{"compound": "methylated a-SiO2 (SiOCH model) with 2.8 Si-CH3 and 1.4 OH per nm²", "system": "reaction [C4H10O3Si]H* + Ru(EtCp)2 → [C4H10O3Si]Ru(EtCp)* + EtCpH (Ru(EtCp)2 = bis(ethylcyclopentadienyl)ruthenium) at a full inhibitor layer of butyltrihydroxysilane (bound by Si(nBu)(OH)3 → SiC4H11O3* + H*; 2.8 per nm²), less one molecule per cell,, 1.45 nm² supercell, gas pressure 10 Pa", "method": "transition-state theory on rev-vdW-DF2//r2SCAN+rVV10", "remark": "not checked against measurements; one patch of a glass that a learned potential made; the separated products may be too high; the slab may have a lower form; with estimated vibrations", "Arrhenius activation energy for desorption of the gaseous product at 250 °C [eV]": 1.19, "base-10 logarithm of the product desorption rate constant in s⁻¹ at 250 °C": 7.8}
{"compound": "amorphous Si3N4 surface with 4.3 NH2 nm⁻² and 4.3 NH nm⁻²", "system": "reaction N-H* + SiCl4 → N-SiCl3* + HCl, 1.16 nm² supercell, gas pressure 10 Pa", "method": "transition-state theory on optB88-vdW//r2SCAN+rVV10", "remark": "not checked against measurements; its edge-sharing tetrahedra may be unusually reactive; one patch of a glass that a learned potential made; the adsorbed by-product has given its proton to another atom; the slab has a lower form", "Arrhenius activation energy for desorption of the gaseous product at 250 °C [eV]": 1.15, "base-10 logarithm of the product desorption rate constant in s⁻¹ at 250 °C": 5.1}
{"compound": "amorphous Al2O3 surface bearing 7.2 OH groups per nm²", "system": "reaction O-H* + MoO2Br2 → O-MoO2Br* + HBr, 1.11 nm² supercell, gas pressure 10 Pa", "method": "transition-state theory on r2SCAN+rVV10", "remark": "not checked against measurements; one patch of a glass that a learned potential made; other bonds change too; the slab has a lower form", "Arrhenius activation energy for desorption of the gaseous product at 250 °C [eV]": 0.43, "lg(A/s⁻¹), desorption of the gaseous product, T = 250 °C": 15.0, "base-10 logarithm of the product desorption rate constant in s⁻¹ at 250 °C": 10.8}
{"compound": "amorphous HfO2 with 6.7 OH per nm²", "system": "reaction OH* + EtSH → SEt* + H2O (EtSH = ethanethiol), 1.19 nm² cell, gas at 10 Pa", "method": "transition-state theory on ωB97M-V//r2SCAN+rVV10", "remark": "not checked against measurements; one patch of a glass that a learned potential made", "Arrhenius activation energy for desorption of the gaseous product at 250 °C [eV]": 0.88, "base-10 logarithm of the product desorption rate constant in s⁻¹ at 250 °C": 7.8}